Computed values

At the r²SCAN level, intermetallic Ba2AuZn [P4/mmm] shows an electric field gradient V_zz at Au of -9.53 ×10²¹ V/m² and a gold electric field gradient (EFG) asymmetry parameter of 0.00.
According to r²SCAN, TiNiPdPt [I-4m2] has an electric field gradient V_zz at Ni of 0.23 ×10²¹ V/m².
At the r²SCAN level, Mg3PdAu2 [P4/mmm] shows an electric field gradient V_zz at Au of -0.69 ×10²¹ V/m² and a gold electric field gradient (EFG) asymmetry parameter of 0.00.
At the r²SCAN level, manganese iridium gallium silicide (Mn4Ir2GaSi) [P-4m2] shows an electric field gradient V_zz at Si of -0.42 ×10²¹ V/m².